DFT results

DFT-r2SCAN gives Ge replacing Cu at the Σ5 (310) symmetric tilt boundary about [001] in the θ phase CuAl2 (area per solute atom of 0.91 nm²) (remark: not checked against measurements) an energy change on moving the solute from a substitutional site in bulk CuAl2 to the most stable segregation site of -0.11 eV. rev-vdW-DF2 gives the Ru_Cu substitutional defect at the coincidence interface of θ-CuAl2(001) terminated by Al and two graphene layers (area per solute 1.08 nm², commensurate at 3:20 surface cells, twist angle of 15°, in-plane strains of 3.5% and -0.4% in the graphene) (remark: not checked against measurements; an idealized interface, with no sites tried inside the graphene) an energy change on moving the solute from a substitutional site in bulk CuAl2 to the most stable segregation site of -0.19 eV. DFT-r2SCAN gives Co substituting for Cu at the coincidence interface of Al-terminated θ-CuAl2(001) with Ta-terminated WC-type TaN(0001) (one solute atom per 1.08 nm², matched at 3:15 surface cells, rotated by 15°, TaN strained by 0.1% and -3.7%) (remark: not checked against measurements; an idealized interface, with no sites tried inside the TaN) an energy change on moving the solute from a substitutional site in bulk CuAl2 to the most stable segregation site of -0.39 eV.